* tetragonal Nb₂Pd₉Ga (P4/mmm): r²SCAN mean Bader charge on niobium atoms 1.50 e, mean Bader charge on palladium atoms -0.40 e, mean Bader charge on gallium atoms 0.59 e
* ZrWIr6 (P-6m2): r²SCAN Im ε_inter at ħω = 0.5 eV 37, Im ε_inter at ħω = 0.75 eV 34, Im ε_inter at ħω = 1 eV 29, Im ε_inter at ħω = 1.25 eV 33, Im ε_inter at ħω = 1.5 eV 30, Im ε_inter at ħω = 2 eV 33
* monoclinic La₃Au₄Ga₂ (C2/m): r²SCAN 5d-projected electron count per La site in the occupied bands 2.1, occupied La 5d band center relative to the Fermi level -2.62 eV, 4f-projected electron count per La site in the occupied bands 0.2, occupied La 4f band center relative to the Fermi level -1.96 eV, 5d-projected electron count per Au site in the occupied bands 9.5, occupied Au 5d band center relative to the Fermi level -4.90 eV
* cubic Ca₆RuO₈ (Fm3̄m): HSE calculated minimum direct band gap 2.15 eV
* hexagonal La₃CoAlS₇ (P6₃): r2SCAN shifted to the HSE06 gap refractive index perpendicular to the c axis at 589 nm 2.46, index of refraction along c at a wavelength of 589 nm 2.47
* WAlB (Cmcm): r²SCAN worst-axis ρ_0λ 52.1 ×10⁻¹⁶ Ω m²
* tetragonal Sc₂MgAl (P4/mmm): r²SCAN E_form -0.28 eV/atom
* monoclinic CaZnF₄ (P2₁/c): r²SCAN electron effective mass m* along a direction tilted 18° from the reciprocal axis a* 0.55 m_0, electron m* (∥ b) 0.56 m_0, electron mass 18° off the c-axis 0.57 m_0
* tetragonal SrHg₄F₁₀ (I4/m): r²SCAN mean Bader charge on strontium atoms 1.72 e, mean Bader charge on mercury atoms 1.37 e, mean Bader charge on fluorine atoms -0.72 e
* monoclinic BaLa₂WO₇ (P2₁/c): r²SCAN V/N 14.7 A^3/atom
* LiAcTeO5 (C2/c): r²SCAN Li–O nearest-neighbor distance 1.89 Å, Te–O nearest-neighbor distance 1.91 Å, Ac–O nearest-neighbor distance 2.56 Å
* monoclinic Y₆C₂ON₂ (C2/m): r²SCAN mean ε2 over 800–2500 nm (interband only, no Drude term) 8.8